Within PBE, Zr2SnCGe2 [I-4m2] (-3% (001) biaxial strain) is found to have a density of states N(E) averaged over approximately E_F ± 0.2 eV of 0.452 states/eV per atom and a ⟨σ_∥⟩ (tension positive) of -1.696 GPa.

Within LDA, ZrTi2VSi4 [Pmmm] is found to have a density of states N(E) averaged over approximately E_F ± 0.2 eV of 0.593 states/eV per atom.

Within SCAN, Zr2CSi [Pmmn] is found to have a density of states N(E) averaged over approximately E_F ± 0.2 eV of 0.229 states/eV per atom.

Within PBEsol, EuMg2Bi2 [P-3m1] (remark: doubtful) is found to have a density of states N(E) averaged over approximately E_F ± 0.2 eV of 0.343 states/eV per atom and a spin polarization near the Fermi level of 89.05 %.

Within r2SCAN, a 2D form of HfTe2 (hafnium ditelluride) is found to have a density of states N(E) averaged over approximately E_F ± 0.2 eV of 0.149 states/eV per atom.

Within PBE+D3(BJ), CuO (copper(II) oxide) [P4_2/mmc] (-2.25% (001) biaxial strain, out-of-plane dimension fixed) is found to have a density of states N(E) averaged over approximately E_F ± 0.2 eV of 0.547 states/eV per atom and a mean Fermi velocity ⟨v_F⟩ of 3.034 10⁵ m/s.

Within r2SCAN, Cu2NiCo [P4mm] (-3.6% (001) biaxial strain) is found to have a density of states N(E) averaged over approximately E_F ± 0.2 eV of 0.639 states/eV per atom, a mean Fermi velocity ⟨v_F⟩ of 3.999 10⁵ m/s, a spin polarization near the Fermi level of -55.18 % and a maximum local spin moment of 1.864 μ_B.

Ni2PtPdSi4 [Pm] (+4.5% [010] uniaxial strain) was studied in r2SCAN, where its density of states N(E) averaged over approximately E_F ± 0.2 eV equals 0.234 states/eV per atom, its strain energy E_s equals 9.948 meV atom⁻¹ and its uniaxial stress (+ tensile, − compressive) equals 5.638 GPa.

A sheet of TiVSe2Te2 was studied in PBEsol, where its density of states N(E) averaged over approximately E_F ± 0.2 eV equals 0.572 states/eV per atom, its spin polarization near the Fermi level equals 37.19 % and its maximum local spin moment equals 1.143 μ_B.

Within PBEsol, PbGaCu6 [Pmm2] (-1% [100] uniaxial strain) is found to have a density of states N(E) averaged over approximately E_F ± 0.2 eV of 0.291 states/eV per atom, a strain energy E_s of 0.394 meV atom⁻¹ and a uniaxial stress (+ tensile, − compressive) of -0.996 GPa.

Within LDA, BaCaRu2O6 [I-42m] (on the lattice of SrCaRu2O6) is found to have a density of states N(E) averaged over approximately E_F ± 0.2 eV of 0.779 states/eV per atom.

Sn2Ni2CuAg3 [P-4m2] (-0.8% [100] uniaxial strain) was studied in r2SCAN, where its density of states N(E) averaged over approximately E_F ± 0.2 eV equals 0.416 states/eV per atom.

Within revPBE, La2MoN2O2 [P-6m2] (at 5 GPa) (remark: doubtful) is found to have a density of states N(E) averaged over approximately E_F ± 0.2 eV of 0.236 states/eV per atom, a spin polarization near the Fermi level of -40.63 % and a maximum local spin moment of 0.943 μ_B.

TiWN2 [R-3m] was studied in PBEsol, where its density of states N(E) averaged over approximately E_F ± 0.2 eV equals 0.516 states/eV per atom and its mean Fermi velocity ⟨v_F⟩ equals 6.118 10⁵ m/s.

Au5Ag2 [R-3m] (-0.75% biaxial strain in the (0001) plane) was studied in r²SCAN+rVV10, where its density of states N(E) averaged over approximately E_F ± 0.2 eV equals 0.266 states/eV per atom.

Within r2SCAN, PtCuAl [P3m1] (at 9 GPa) is found to have a density of states N(E) averaged over approximately E_F ± 0.2 eV of 0.420 states/eV per atom and a mean Fermi velocity ⟨v_F⟩ of 7.396 10⁵ m/s.